formula & symmetry & case & functional & remark & result \\
\hline
CaCrMoO6 & No. 8 & - & LAK & - & density of states within about 0.4 eV of the Fermi energy 0.230 states/eV per atom; degree of spin polarisation around E$_F$ 98.48 %; maximum local spin moment 1.730 μB \\
Ta$_2$Rh$_3$ & Fdd2, No. 43 & (010) face, 6.6 Å thick film & r2SCAN meta-GGA & - & E$_{surf}$ 2.87 J/m2 \\
BaRhB & P4/nmm, No. 129 & substitutional Ag impurity at the Rh site (Ag$_{\mathrm{Rh}}$), 1 out of 8 & r2SCAN meta-GGA & - & lattice parameter a 3.891 angstrom; lattice parameter c 9.897 angstrom; average nearest-neighbor distance at the 4-coordinate dopant site 2.284 angstrom; change in average atomic volume -0.455 % \\
Ru$_2$Si & Pnma, No. 62 & - & r2SCAN+D3(BJ) & - & volume per atom 12.8 Å³/atom \\
Cs2PdAuO4 & Amm2 & neutral Pd interstitial, 32-atom cell & r2SCAN+SOC & - & density of states within about 0.4 eV of the Fermi energy 0.434 states/eV per atom \\
CeSbTe & - & (001) surface slab, thickness t ≈ 9 Å & DFT (PBEsol) & - & magnetic moment per atom 0.20 μB per atom \\
ilmenite-type zinc metagermanate & - & substitutional Ni impurity at the Zn site (Ni$_{\mathrm{Zn}}$), 1 out of 8 & PBEsol+SOC & - & total magnetic moment per cell 1.997 μB; maximum local spin moment 1.559 μB; highest atom-resolved orbital moment m$_L$ in absolute value 0.147 μB \\
manganese aluminum germanide & Pnma, No. 62 & (100) face, 9.3 Å thick film & r2SCAN meta-GGA & - & E$_{vac}$ − E$_F$ 4.38 eV \\
ScPt$_5$Pd$_2$ & I4/mmm, No. 139 & - & SOGGA & - & density of states within about 0.4 eV of the Fermi energy 0.920 states/eV per atom \\
MgZnTi2O6 & R3 & - & r2SCAN meta-GGA & - & volume per atom 10.3 Å³/atom \\
In$_4$Au$_3$SnBi & P3m1, No. 156 & substitutional Pb impurity at the In site (Pb$_{\mathrm{In}}$) (site 2 of 4), 1 out of 16 & OFR2 & - & density of states within about 0.4 eV of the Fermi energy 0.367 states/eV per atom \\
LiBa$_2$ReN$_4$ & P2$_1$/m, No. 11 & substitutional W impurity at the Re site (W$_{\mathrm{Re}}$), x_W = 25% & WC & - & total magnetic moment per cell 1 μB; maximum local spin moment 0.356 μB \\
Cd$_4$HgSeTe$_4$ & P1, No. 1 & - & PET-MAD-S 1.6 (machine-learned potential) & - & incompressibility 39 GPa \\
indium sulfide & Fddd, No. 70 & (010) face, 10.7 Å thick film & HISS & - & electron affinity χ 4.66 eV \\
MgSc$_3$Ni$_2$ & P4/mmm, No. 123 & (101) face, 9.1 Å thick film & TASK & - & density of states within about 0.2 eV of the Fermi energy 0.752 states/eV per atom \\
FePt$_6$Cu & Fm$\bar{3}$m, No. 225 & neutral Fe vacancy defect (v$_{\mathrm{Fe}}$), 32-atom simulation cell & HSE06 hybrid DFT & not the ground state & density of states within about 0.4 eV of the Fermi energy 0.612 states/eV per atom; degree of spin polarisation around E$_F$ -4.06 %; maximum local spin moment 3.781 μB \\